Crystal & System & Functional & Remark & Reaction barrier with respect to the adsorbed initial state [eV] & Energy of the transition state with respect to the infinitely separated reactants [eV] & Transition-state energy relative to the adsorbed products [eV] \\
\hline
α-cristobalite SiO2(101) with 4.9 single silanols per nm² & reaction O-SiH2Me* + H2O → O-SiHMe(OH)* + H2 (co-reactant's ligand exchange; following O-H* + SiH3Me → O-SiH2Me* + H2; the grafted Si is bonded to one O of the surface), 1.63 nm² cell & rev-vdW-DF2//r²SCAN+rVV10 & r2SCAN+rVV10 missed its lab check on barriers & 1.27 & 0.62 & 2.04 \\